Calculations on the gas-phase dissociative electron attachment e⁻ + AlH2Me → AlH2⁻ + CH3 with CCSD(T)//ωB97X-D3(BJ) (remark: not checked against measurements) yield a thermodynamic threshold (T = 0 K) of 2.38 eV.
With RPBE//rev-vdW-DF2, we obtain for MoI3 [P63/mcm] (remark: not checked against measurements; has imaginary modes; open d shells are described poorly without a U) a heat of formation (from solid Mo and I₂ gas) of -0.23 eV/atom.
Calculations on the reaction Si-O + HF → Si-F + H-O of one molecule with one Si-O bond in Si₂₂C₂₂O₃₃H₆₆ supercell representing low-k OSG (SiCOH) with one terminal methyl per Si (at the bond with the most stable TS found) with PBE0-D3(BJ) on r2SCAN+rVV10 geometries (remark: barely checked against measurements; the glass is a bond-switching model; probably about 0.2 eV too low, to judge by coupled cluster on molecules; a higher saddle may lie on the way) yield an E_act with respect to the molecule's most favorable state next to the bond of 1.18 eV.
With HSE06 on r2SCAN geometries, we obtain for R3m InGaZnO₄ with 11.1% of the Zn atoms replaced by Sn (1.4×10²¹ cm⁻³) (Ga and Zn ordered into separate layers, periodic impurities in the neutral charge state, lattice vectors from r2SCAN before doping, SOC off) (remark: not checked against measurements; its carriers just fill a band of the ordered array, and might be free in a random alloy) a ΔE of the lowest split CBM level (doped minus undoped) of -0.599 eV, a spectral weight carried by the lowest level arising from the conduction-band-edge splitting of 85 %, an energy of the second-lowest split conduction-band-edge level in the doped crystal relative to the undoped edge of 1.525 eV and a spectral weight carried by the second-lowest level arising from the conduction-band-edge splitting of 14 %.
With harmonic transition-state theory on RPBE//rev-vdW-DF2, we obtain for the reaction Ir(EtCp)(chd)* → Ir(cyclo[C(CHCH3)CHCHCHCH])(chd)* + H* on Ir(111) (chd: 1,3-cyclohexadiene) (remark: the reactant is unbound in this method, so this means little) a log10 of the forward rate coefficient in s⁻¹ at 200 °C of 6.4, a log10 of the forward rate coefficient in s⁻¹ at 300 °C of 7.7 and a log10 of the forward rate coefficient in s⁻¹ at 400 °C of 8.7.
With HSE06, we obtain for the B-Co pair (B_Si–Coᵢ) in c-elemental silicon (charge 0, spin 1, about C3v symmetry, nucleus: Si with 1 B at 2.09 Å and 3 Si at 2.39 Å, 4.26 Å from the atom with the most spin) (remark: the isotropic part lacks core polarization) a Fermi-contact hyperfine coupling a for silicon-29 of 4.23 MHz and an anisotropic part b of the silicon-29 hyperfine interaction (where A∥ = a + 2b) of -0.19 MHz.
With rev-vdW-DF2//r2SCAN+rVV10, we obtain for chlorotrimethylsilane adsorbed on amorphous HfO₂ surface with an OH density of 6.7 nm⁻² (in-plane cell area 1.19 nm²) (remark: not checked against measurements; one patch of a glass that a learned potential made) a molecular E_ads, negative for exothermic adsorption of -0.71 eV.
Calculations on tetrakis(dimethylamido)hafnium adsorbed on a full inhibitor layer of butanethiol (bound by BuSH + OH* → C4H9S* + H2O; 4.1 per nm²) on amorphous MoO₃ with 4.1 × 10¹⁴ OH/cm² (model of Mo native oxide) (in-plane cell area 1.46 nm²) with transition-state theory on r2SCAN+rVV10 (remark: not checked against measurements; one patch of a glass that a learned potential made; with estimated vibrations) yield a log10(A_des / s⁻¹) for molecular desorption at 250 °C of 19.1.
With r2SCAN, we obtain for an O atom (bonded to 2 Zr at 1.96 to 2.24 Å and 1 Ti at 1.98 Å; 2.0 Å into the monoclinic ZrO2(010) from the electrode's outer plane) in a stack of TiN(001)/m-ZrO₂(010)/TiN(001) stack (remark: one small model of the interface; the stack has a lower, rebuilt form; the stack's own moments are left out) a ground-state net Bader charge on the oxygen atom of -1.27 e and a core-hole-induced increase in on-site electron occupation for bands within about 1 eV of E_F of -0.01.
Calculations on the reaction Ni(cyclo[C(CHCH3)CHCHCHCH])* → Ni* + cyclo[C(CHCH3)CHCHCHCH]* on Ni(111) with harmonic transition-state theory on r2SCAN+rVV10//rev-vdW-DF2 (remark: the same calculation in rev-vdW-DF2 missed its lab check on barriers) yield a log10 of the forward rate coefficient in s⁻¹ at 200 °C of 9.2, a log10 of the forward rate coefficient in s⁻¹ at 300 °C of 9.8, a log10 of the forward rate coefficient in s⁻¹ at 400 °C of 10.2 and a log10 of the reverse rate constant in s⁻¹ at 300 °C, per site at unit coverages of 10.3.
Calculations on the reaction Mo(CO)5* + H2 → Mo(CO)4(H2)* + CO on amorphous TiO₂ surface with 4.1 OH groups per nm² after chemisorption of Mo(CO)₆ as Mo(CO)₅* with elimination of CO (10 Pa gas pressure, 1.46 nm² cell) with transition-state theory on optB88-vdW//r2SCAN+rVV10 (remark: not checked against measurements; one patch of a glass that a learned potential made; the ligand could probably leave far faster unaided) yield a base-10 logarithm of the unimolecular rate constant from the adsorbed state in s⁻¹ at 250 °C of 3.0.
With RPBE, we obtain for S substituting for W at the (211) twin boundary in C11b WSi2 (one solute atom per 0.85 nm²) (remark: not checked against measurements; the solute relaxes over 1 Å off that site) a segregation energy at the most stable site, relative to a substitutional site in bulk WSi₂ (negative = favorable segregation) of -2.07 eV.
Calculations on a Br atom (bonded to 3 Cu of the surface; one of 2 alike) of reacted GeBr4 (split into Br2Ge (on Cu) and 2 × Br (on Cu)) on uncovered (111) face of copper (adsorbate coverage of 1.14 per nm²) with RPBE ΔSCF on r2SCAN+rVV10 geometries (remark: not checked against measurements; other products may be lower) yield a Br 3d5/2 BE shift (after adding the work function of the surface without adsorbates, reference: Br attached to Ge in GeBr₄ vapor) of -2.89 eV.
Calculations on rock salt Al0.67Sc0.33N with Ga on 33.3% of the cation sites (stress-free, one quasi-random Sc16Al16Ga16N48 cell) with r2SCAN+rVV10 yield an effective coordination number (ECN) of N of 5.8 and an average bond distance of N to its bonded neighbors of 2.122 Å.
Calculations on a C atom (in C3H9NSi; bonded to 3 H and Si) of the adsorbed product of the step O-SiMe2(NMe2)* + H → O-SiMe(NMe2)* + CH4 (earlier: SiMe2(NMe2)2 binds at O-H and loses NMe2 as HNMe2) on α-cristobalite SiO2(101) with 4.9 single silanols per nm² (coverage 0.61 per nm²) with r2SCAN+rVV10 (remark: the product may have lower forms) yield a C-H bond distance of 1.09 Å, a C-Si bond distance of 1.86 Å and a height z (z = 0 at the top heavy atom of the adsorbate-free surface) of 1.7 Å.
With r2SCAN+rVV10, we obtain for the etch step *MoO + *O → MoO2(g) (the Mo is an adatom, and takes O from the terrace) on Mo(110) whose terrace holds 3.6 O atoms per nm² (1.12 nm² slab cell) (remark: the open-shell product is less sure) a zero-point correction to the reaction energy to the separated products of -0.04 eV.